| crystal | case | functional | remark | result |
|---|---|---|---|---|
| aqueous-phase Si–C scission by OH⁻ in the Si(CH2SiH3)2(OH)-CH2SiH3 cluster model of SiC or SiCO | 3 extra explicit H2O, [etchant] = 1 M, associative pathway | r²SCAN-D4/SMD//B3LYP-D4 | this method missed its lab check; the change with temperature is unreliable | log10 of the Eyring rate per bond in s⁻¹ (80 °C, 1 mol/L of etchant) -6.0 |
| aqueous wet-etch step in which HF breaks the Si-Cl bond of Si(SiH3)3-Cl (a cluster model for silicon previously etched with a halogen) | 3 extra explicit H2O, [etchant] = 1 M, associative pathway | PBE0-D3(BJ)/SMD//B3LYP-D4 | this method missed its lab check; the change with temperature is unreliable; rough, as its top isn't a saddle; a lower path may exist | log10 of the Eyring rate per bond in s⁻¹ (80 °C, 1 mol/L of etchant) 1.3 |
| aqueous cleavage of the Si-O bond of Si(C2H5)(OH)2-OSiH3 (a cluster model of a low-k film or a silane's monolayer) by acid hydrolysis with H3O⁺ | 3 extra explicit H2O, [etchant] = 1 M, associative pathway | ωB97M-V/C-PCM//B3LYP-D4 | this method missed its lab check; the change with temperature is unreliable; probably too high, as the hydronium must stay beside the bond | log10 of the Eyring rate per bond in s⁻¹ (80 °C, 1 mol/L of etchant) -2.4; log10 of the Eyring rate per bond in s⁻¹ (160 °C, 1 mol/L of etchant) -1.4 |
| combined attack of H3PO4(aq) and H3O⁺(aq) that cleaves the Si–N bond in silicon nitride modeled as the cluster Si(NH2)3-NHSiH3 | 3 extra explicit H2O, [preassociated etchant] = 1 M, associative mechanism | ωB97M-V/C-PCM//B3LYP-D4 | this method missed its lab check; the change with temperature is unreliable; probably overstates the barrier, as another protonated group would leave first; ωB97M-V's Si-N barriers are far below those from measured etch rates | log10 of the Eyring rate per bond in s⁻¹ (80 °C, 1 mol/L of preassociated etchant) 7.9; log10 of the Eyring rate per bond in s⁻¹ (160 °C, 1 mol/L of preassociated etchant) 8.8 |
| the aqueous cleavage of the Y-O bond of Y(OH)2(H2O)-OSi(OH)3 (a cluster model of a silicate of Y) by F⁻ | 3 further explicit waters, etchant at 1 mol/L, a path on which the metal first binds the new group | r²SCAN-D4/SMD//B3LYP-D4 | this method missed its lab check; the change with temperature is unreliable; rough, as its top isn't a saddle; the metal has fewer neighbors than in many solids, so may react far more easily than its film; the metal may hold too few waters; ωB97M-V's barriers on metals are below measured ones; forms with a further bridge, which can be much lower, were left out | log10 of the Eyring rate per bond in s⁻¹ (80 °C, 1 mol/L of etchant) 8.2 |
| the aqueous cleavage of the Si-N bond of SiH-NH at a corner of the cage Si4(NH)6, whose other corners bear H (a cluster model of silicon nitride) by acid hydrolysis with H3O⁺ | 3 further explicit waters, etchant at 1 mol/L, associative path | r²SCAN-D4/SMD//B3LYP-D4 | this method missed its lab check; the change with temperature is unreliable; rough, as its top isn't a saddle; ωB97M-V's Si-N barriers are far below those from measured etch rates | log10 of the Eyring rate per bond in s⁻¹ (80 °C, 1 mol/L of etchant) 11.3; log10 of the Eyring rate per bond in s⁻¹ (160 °C, 1 mol/L of etchant) 10.3 |
| hydrolysis of the Si–Ge bond in the SiGe cluster model SiH(SiH3)2-GeH3 by H2O in aqueous solution | direct pathway with no adduct intermediate, in pure water, 3 extra water molecules treated explicitly | r²SCAN-D4/SMD//B3LYP-D4 | this method missed its lab check; the change with temperature is unreliable; ωB97M-V's barriers for Ge and SiGe are far above those from measured etch rates | log10 of the Eyring rate per bond in s⁻¹ (80 °C, in pure water) -7.7; log10 of the Eyring rate per bond in s⁻¹ (160 °C, in pure water) -5.3 |
| aqueous reaction Si(OH)3-OH + HF2⁻ (Si–O bond scission) | 1 further explicit water, etchant at 1 mol/L, associative path | r²SCAN-D4/SMD//B3LYP-D4 | this method missed its lab check; the change with temperature is unreliable; with so few waters the separated reactants lie too high, so the etchant seems too reactive | log10 of the Eyring rate per bond in s⁻¹ (80 °C, 1 mol/L of etchant) 6.2 |